| crystal | symmetry | method | remark | mixing energy relative to ZrO2 and TiO2 in the P42/nmc structure [meV per atom] |
|---|---|---|---|---|
| Zr3TiO8 | I-42m | MACE-MPA-0 (machine-learned potential) | - | -36.24 |
| ZrTi3O8 | I-42m | SevenNet-0 (machine-learned potential) | doubtful: the cell and its end members may not have kept one structure | -1.653 |